Calculated properties

1. MoW2S5Se (space group Cm), +2% uniaxial deformation along [010]: DFT-PBE (remark: doubtful) electron band mass 0.63 m_0
2. Ti4Cr4CN7 (space group Amm2): BLYP (remark: doubtful) maximum spin magnetic moment on a single atom 2.315 Bohr magnetons
3. NiLaCaO4 (space group Cmcm): PBE+U magnetic moment 0.14 Bohr magnetons per atom
4. tetragonal strontium titanium oxide, -1% uniaxial deformation along [001]: DFT-r2SCAN lowest optical phonon frequency at Γ (imaginary shown as negative) -103.9 1/cm
5. VLiKF6 (space group F-43m): PET-OMat-S (machine-learned potential) lowest optical phonon frequency at Γ (imaginary shown as negative) 71.84 1/cm
6. GeTiO4 (space group Cmmm): DFT-PBEsol (remark: without LO-TO splitting) highest-frequency Γ mode without LO–TO splitting 799 1/cm
7. Cd3Mg2Te5 (space group R3m), +2% uniaxial deformation along [0001]: DFT-PBEsol mean atomic volume 34.2 Å³/atom
8. Ba2SbF (space group P4/mmm): RPBE theoretical min. direct gap 0.312 eV
9. Cu3Au-type InLa3, +2% isotropic strain within the (110) plane: RPBE theoretical electronic band gap 0.00 eV; vs expt.: unstrained InLa3 (Pm-3m): band gap = 0 eV (a metal, no gap)
10. antifluorite magnesium stannide: DFT-r2SCAN arithmetic mean of the Voigt and Reuss shear moduli 36.38 GPa, isotropic Young's modulus in the Voigt–Reuss–Hill (VRH) scheme 86.64 GPa, second-order elastic constant C11 88.59 GPa, second-order elastic constant C12 25.73 GPa, second-order elastic constant C44 40.11 GPa; vs expt.: shear modulus = 34.2 GPa (Voigt average from measured stiffnesses), C11 = 82.4 GPa (300 K), C12 = 20.8 GPa, C44 = 36.6 GPa (300 K)
11. WC-type niobium mononitride, shear strain of +2.4% between the [1-100] and [11-20] directions: PET-OMat-S (machine-learned potential) (remark: without LO-TO splitting) highest-frequency Γ mode without LO–TO splitting 531 1/cm
12. Ni2CoSi6 (space group P-3m1), -1.5% isotropic strain within the (0001) plane: GFN1-xTB (tight binding) mean atomic volume 14.2 Å³/atom